Calculated properties

## GaAs, complex formed by a C-on-As substitution and a Sn-on-Ga substitution, charge 0, C3v symmetry, local vibrational mode: the 2nd highest of 2, mainly a stretch of Sn-C
r²SCAN results
ν_harm: 542 cm⁻¹
harmonic wavenumber for a supercell of 64 lattice sites with single-k-point sampling: 523 cm⁻¹
harmonic LVM frequency (defect carbon as ¹³C instead of ¹²C): 522 cm⁻¹

## Al3Nb [I4/mmm], D022 structure, in tension along [111], other stresses relaxed
r²SCAN results
remark: past the first instability in r2SCAN
stored elastic energy at 15% elongation: 208.5 meV atom⁻¹
stored elastic energy at 17.5% elongation: 263.3 meV atom⁻¹
stored elastic energy at 20% elongation: 318.3 meV atom⁻¹
stored elastic energy at 22.5% elongation: 372.7 meV atom⁻¹
stored elastic energy at 25% elongation: 426.6 meV atom⁻¹
stored elastic energy at 27.5% elongation: 479.6 meV atom⁻¹

## grain boundary diffusion of H along the Σ3(112)[1-10] symmetric tilt boundary of fcc Ir
GGA-PBEsol results
remark: the same calculation in r2SCAN missed its lab check
ΔE_sub of H relative to the most stable H state there: 1.33 eV
relative energy of interstitial H, referenced to the most stable H state there: 0.00 eV

## amorphous HfO2 film on amorphous Al2O3, O vacancy with added H (charge +1; 0.5 Å into the amorphous HfO2 from the interface; nearest its centre are H at 0.0 Å, Hf at 1.9 Å and O at 2.7 Å) in a stack
PBEsol on HSE06 geometries results
remark: atoms' shifts narrowly missed their lab check; one small model of the interface; includes a wider rearrangement of the stack; atoms move off their sites
initial-state contribution to the defect-induced Hf 4f binding-energy shift of an atom 1.9 Å from the defect's center: -0.05 eV
change in O 1s binding energy on introducing the defect (initial-state model, single-atom value, 3rd highest among 3 kinds of site 2.7 Å from the defect centre): -0.58 eV
defect-induced O 1s core-level binding energy shift (initial-state approximation, single atom at 2.7 Å from the defect centre, 2nd highest in value of 3 groups there): 0.11 eV
initial-state ΔBE(O 1s) due to the defect (single atom, highest ΔBE of 3 site types 2.7 Å from defect center): 0.23 eV
defect-induced O 1s BE shift without final-state effects (one atom 2.8 Å from the defect center, lower signed value of the 2 site types there): 0.29 eV
change in O 1s binding energy on introducing the defect (initial-state model, single atom, higher in value of 2 kinds of site 2.8 Å from the defect centre): 0.46 eV

## amorphous InGaZnO4 cooled from the melt at 3 K/ps, Ga atom (bonded to 4 O; 3.47 Å from the defect) at an O vacancy (charge 0; the missing O was bonded to 1 In, 1 Ga and 1 Zn; nearest metals Ga at 1.6 Å, Zn at 1.6 Å, In at 1.9 Å, Ga at 3.5 Å and Ga at 3.6 Å)
r²SCAN results
remark: not checked against measurements; a learned potential made the glass; with the core hole its sign may differ
initial-state Ga 1s core-level binding energy shift relative to the Ga average in the defect-free film: -0.12 eV
Ga 1s binding energy shift in the initial-state approximation, relative to the same atom without the defect: -0.09 eV

## Al(iPr-amd)(CH3)2 adsorbed on Al/Cu-terminated η2-CuAl(001) (axes b < c < a), iPr-amd: N,N'-diisopropylacetamidinate
rev-vdW-DF2 results
remark: this method missed its lab check
chemisorption or physisorption energy (negative if bound): -1.24 eV
reaction energy to form it from solid aluminum and gaseous CH4, NH3 and H2: 5.43 eV

## β-Si3N4(0001) with OH and NH coverages of 6.0 and 6.0 nm⁻², etch step (*N)2(*NH)Si(OH) + HF(g) + NH3(g) → (*N)2(*NH)SiF + H2O(g) + NH3(g) (HF replacing OH, with NH3 as the proton's relay), 1.50 nm² cell
HSE06-D3(BJ)//r²SCAN+rVV10 results
remark: r2SCAN+rVV10 missed its lab check on barriers; a higher saddle may lie on the way; a lower path may exist; a proton is already shared or passed in the adsorbed state; the saddle covers only a later part of the step; the surface is metastable, as it has a lower form
activation energy Ea with respect to the adsorbed reactant state: 1.53 eV

## Al2SiO5 (amorphous), reaction Si-O + HCl → Si-Cl + H-O of one molecule with one Si-O bond, at one 1.6 Å bond picked for a low transition state, with the attacked Si bonded to 4 O, and the leaving O to 1 Si and 1 Al at an angle of 115° to the bond
r²SCAN+rVV10 results
remark: this method missed its lab check on reaction energies; a learned potential made the glass; other bonds change too; the search is unsure in glasses with a metal; the molecule falls apart with no barrier; the attacked bond doesn't fully break
overall reaction energy from the free gas molecule and guest-free glass to the product (negative if downhill): 0.37 eV

## α-quartz GeO2 [P3_121], complex formed by a Hf-on-Ge substitution and a P-on-Ge substitution, charge 0, spin 1/2, about C1 symmetry, nucleus: Hf with 5 O at 1.92 to 2.23 Å, part of the defect, 4.63 Å from the atom with the most spin
DD-PBE0 on HSE06 geometries results
remark: this charge is never the stable one; the isotropic part lacks core polarization
A_iso(¹⁷⁷Hf): 6.07 MHz
¹⁷⁷Hf anisotropic hyperfine parameter b (A∥ = a + 2b): 0.59 MHz

## the product complex of the gas-phase ligand exchange Cu(acac)2 + SiH2I2 → Cu(acac)I + SiH2IOC(CH3)(CHC(CH3)(O)), doublet; acac: acetylacetonate
ωB97M-V//ωB97X-D3(BJ) results
remark: not checked against measurements
enthalpy relative to the separated reactants at 298 K: -77.3 kJ/mol

## vacancy-compensated HfO2:La (space group Pca21, 6.25 at.% La on a cation basis, 1.56% of O sites empty, dopants filling neighboring cation planes ⊥ c in turn), stress-free, Hf30La2O63 cell, single domain, axis 1 the long one and 3 along the polarization as counted from fluorite
GGA-PBEsol results
remark: not checked against measurements
C11: 359 GPa
C22: 369 GPa
C33: 353 GPa
C23: 123 GPa
C13: 107 GPa
C12: 144 GPa

## K at an Ti site in a-TiB2, mean over sites
PBEsol on r²SCAN geometries results
remark: not checked against measurements; a learned potential made the glass; sites were chosen for an easy hop of the host's atom
activation barrier for a jump into an adjacent vacant Ti site: 0.63 eV

## hexagonal BN, complex formed by a Be-on-B substitution and a vacant N site, at the measured lattice, charge +2, atom: Be with 3 N at 1.56 to 1.89 Å, part of the defect
r²SCAN ΔSCF results
remark: such values missed their lab check, which had only other elements
Be 1s core-level binding energy shift relative to substitutional Be on the B site in charge state -1: 5.11 eV

## Cu(111) (clean surface), C atom (bonded to 3 H and O; one of 4 alike) of intact adsorbed Si(OMe)4, coverage 1.14 per nm²
r²SCAN+rVV10 results
shortest C–H bond: 1.09 angstrom
d_max(C–H): 1.10 angstrom
bond distance R(C–O): 1.43 angstrom
z − z(top heavy atom of the adsorbate-free surface): 3.8 angstrom

## theta-Al2O3 [C2/m], Si on Al's site next to interstitial H, charge 0, C1 symmetry, local vibrational mode: the 2nd highest of 3
r²SCAN results
fraction of the mode's kinetic energy localized on the defect's H atom: 0.97

## P63mc 4H-SiC with 1.56% substitution of C by Mg (7.6×10²⁰ cm⁻³), periodic array of neutral dopants, site beside 4 Si (hexagonal), at the undoped r2SCAN lattice, site symmetry m, no spin-orbit coupling
LAK on r²SCAN geometries results
remark: not checked against measurements; another form is close in energy, and other methods may prefer it; other states lie between the host-like edges
calculated shift in bandgap energy from the undoped to the doped crystal (host-like band edges): 0.170 eV